Computed values

Tl3AsSe3 (thallium arsenic selenide) (R3m, no. 160) by optB86b-vdW -> theoretical band gap 0.50 eV; vs experiment: band gap = 1.3 eV